Computed values

Calculations on an O vacancy with added N near the interface of amorphous SiO2 on amorphous InGaZnO4 (1.2 Å into the amorphous InGaZnO4 from interface 2) with r2SCAN (remark: one site in one model; one charge is only metastable; the glass itself may hold the carrier; includes a wider rearrangement of the stack; the same calculation in HSE06 missed its lab check) yield a Fermi level above the amorphous InGaZnO4 VBM at which charge states +1 and 0 have equal formation energy of -0.11 eV.